DFT results

magnesium solute at the Σ5 (310)[001] coincidence-site-lattice symmetric tilt boundary in bcc molybdenum, lowest-energy site, one solute atom per 0.78 nm²; r2SCAN; minimum Mg-Mo distance from the solute 2.69 Å; QTAIM charge of the Mg solute 1.55 e; site volume of the Mg solute from Voronoi tessellation 18.2 Å³